DFT results

SnGeSb4Te8 (space group P2/m)
functional: SCAN
DOS within ~0.4 eV of E_F: 0.393 states/eV per atom

CaCu2Si2 (space group I4/mmm)
functional: GGA-PBEsol
DOS within ~0.4 eV of E_F: 0.320 states/eV per atom

BaPbZrNbO6 (space group I4/mmm)
functional: GGA-PBE
DOS within ~0.4 eV of E_F: 0.269 states/eV per atom

SrHfSe6, neutral Hf-on-Sr antisite defect (HfSr) in a sheet, 32-atom supercell
functional: GGA-PBE
DOS within ~0.4 eV of E_F: 0.236 states/eV per atom

C1b MnPtSb, substitutional Pb impurity at the Sb site (PbSb), 1 of 8 replaced
functional: GGA-PBEsol
DOS within ~0.4 eV of E_F: 0.342 states/eV per atom
DOS spin polarization near E_F: 49.21 %
net spin magnetisation per cell: 31.68 Bohr magnetons
largest single-site spin moment (m_max): 3.776 Bohr magnetons

body-centered cubic tungsten, substitutional Hf dopant (HfW), 1 of 32 replaced
functional: GGA-PBEsol
DOS within ~0.4 eV of E_F: 0.439 states/eV per atom

TiHfNbC3 (space group P3m1)
functional: GGA-PBE
DOS within ~0.4 eV of E_F: 0.263 states/eV per atom
shear modulus (VRH average): 195.8 GPa
Hill-averaged Young's modulus: 470.0 GPa
second-order elastic constant C11: 519.5 GPa
second-order elastic constant C12: 127.8 GPa
second-order elastic constant C13: 139.8 GPa

La3Al (space group Pm-3m), substitutional Hf impurity at the La site (HfLa), 1 of 24 replaced
functional: GGA-PBEsol
DOS within ~0.4 eV of E_F: 1.110 states/eV per atom

niobium nitride (space group Amm2), biaxially strained by -1.2% in the (10-10) plane
functional: GGA-PBE
DOS within ~0.4 eV of E_F: 0.135 states/eV per atom

ordered Hf0.6Zr0.4C (space group C2/m), substitutional Nb impurity at the Hf site (NbHf) (site 2 of 2), 1 of 9 replaced
functional: DFT-LDA
DOS within ~0.4 eV of E_F: 0.170 states/eV per atom

ordered Sn0.25Si0.25Ge0.5 (space group Pmn21), neutral Ge-on-Si antisite defect (GeSi), 32-atom supercell
functional: r²SCAN
DOS within ~0.4 eV of E_F: 0.027 states/eV per atom

1T-lithium titanium disulfide, neutral Li-on-Ti antisite defect (LiTi), 36-atom supercell
functional: RPBE
DOS within ~0.4 eV of E_F: 0.369 states/eV per atom

In2Al2PSb3 (space group R3m)
functional: optB88-vdW
DOS within ~0.4 eV of E_F: 0.061 states/eV per atom

Sr2Cu3O5 (space group Immm)
functional: GGA-PBEsol
remark: doubtful
DOS within ~0.4 eV of E_F: 0.451 states/eV per atom

CaN2 (space group I4/mmm), B substituting for N, 1 in 16
functional: GGA-PBEsol
DOS within ~0.4 eV of E_F: 0.428 states/eV per atom

PbCdTe2 (space group R-3m), neutral interstitial H atom (H_i), 28-atom supercell
functional: GGA-PBE
DOS within ~0.4 eV of E_F: 0.142 states/eV per atom